At the r²SCAN level, triclinic KTl3Zn2B4O10 (P1) shows a K_0 of 31 GPa.
According to r²SCAN, monoclinic Pb4TiO6 (Cc) has a K_0 of 33 GPa.
According to PBEsol, hexagonal Ta8W6Mo2PtC8N7 (P-6m2) has a K_0 of 366 GPa.
At the r2SCAN+rVV10 level, V2O3(SO4)2 (C2) shows a K_0 of 45 GPa.